Calculated properties

1. hydroxylated α-Al₂O₃(0001) with a bridging OH density of 15.3 nm⁻², band of the O-H stretch of hydrogen-bonded OH bonded to two Al (the lower in wavenumber of 2 such; one mode per cell) at the reacting site after the step O-SiMe3* + ZnEt2 → O-ZnEt* + SiMe3Et (earlier: SiMe3(NMe2) binds at O-H and loses NMe2 as HNMe2), 1.4 nm² surface cell: DFT-PBEsol (remark: not checked against measurements; another conformer than in r2SCAN+rVV10; the product may have lower forms; rough, from few k-points) infrared intensity (per cell, summed over both in-plane directions) 910 km/mol